Computed values

bismuth phosphate (BiPO4) (space group Cmcm, No. 63), (001)-oriented surface, 10.8 Å film; LDA; conduction band minimum below the vacuum level: 3.88 eV
barium disulfide (BaS2) (space group C2/c, No. 15), neutral Ba vacancy (V_{Ba}), 24-atom cell, S-rich; r2SCAN; E_f: 2.09 eV
PbSn (space group Pmma), (100) surface, 7.1 Å film; PBEsol; surface energy: 0.43 J/m^2
iron diantimonide (FeSb2), (001)-cut slab, about 8 Å thick, with Cr for the outermost Fe; AM05; work function Φ: 3.90 eV
Hf1 O4 Sn1 (100) surface (space group P21/m, No. 11), 11.3 Å film; TPSS; ionisation energy: 6.89 eV
La2 Sb1 (space group I4/mmm, No. 139), neutral La vacancy (V_{La}) (8-fold site), 30-atom cell; PBEsol; electronic density of states near the Fermi level (within about 0.4 eV): 1.091 states/eV per atom
InGaAl2N4 (space group Cm), neutral N vacancy (site 8 of 8), 32-atom cell, from the pure elements; SevenNet-0+D3(BJ) (machine-learned potential); E_f: 3.21 eV
palladium silicide (Pd2Si) (space group P31m, No. 157), neutral Si vacancy (V_{Si}) (site 2 of 2), 27-atom cell; PBEsol; mean outward NN displacement Δr around the defect: -0.047 angstrom; largest host-atom relaxation distance: 0.216 angstrom